Simulation summary

When gaseous IrCp(C2Me2) (name: (2-butyne)(cyclopentadienyl)iridium) is calculated with ωB97M-V//ωB97X-D3(BJ), the Ir 5d character of the orbital vacated on vertical ionization is 84 %, the C 2p character of the orbital vacated on vertical ionization is 14 % and the rms radius of the orbital vacated by ionization without geometry relaxation is 1.4 Å.

We ran ωB97M-V//ωB97X-D3(BJ) on gaseous IrOF3 (name: trifluorooxoiridium) and found that its Ir 5d character of the orbital vacated on vertical ionization is 60 %, its F 2p character of the orbital vacated on vertical ionization is 38 % and its rms radius of the orbital vacated by ionization without geometry relaxation is 1.4 Å.